We ran transition-state theory on optB88-vdW//r²SCAN+rVV10 on the reaction O-[C4H12NSi]* + Ta(NMe2)5 → O-Ta(NMe2)4* + [C4H12NSi]NMe2 (Ta(NMe2)5 = pentakis(dimethylamido)tantalum) at a full inhibitor layer of bis(dimethylamino)dimethylsilane (bound by SiMe2(NMe2)2 + H* → SiC4H12N* + C2H7N; 2.1 per nm²) on amorphous SiO2 with 4.1 OH per nm² (1.45 nm² cell, gas at 10 Pa) (remark: not checked against measurements; a higher saddle may lie on the way; an unconfirmed saddle; one patch of a glass that a learned potential made; the slab has a lower form; with estimated vibrations) and found that its log10(net TOF / s⁻¹) at 150 °C, without competing reactions is -33.8, its log10(net TOF / s⁻¹) at 250 °C, without competing reactions is -28.5 and its log10(net TOF / s⁻¹) at 350 °C, without competing reactions is -24.9.
We ran DFT-r2SCAN on a-InGaZnO4 with interstitial H (model 7 (168 atoms/cell)) (remark: a learned potential made the glass; not checked against measurements; the RPA puts such levels lower in energy) and found that its level depth EC − ε(+1/-1) with each charge at its own most stable site (charge -1 limited to the hydride form) is -1.04 eV.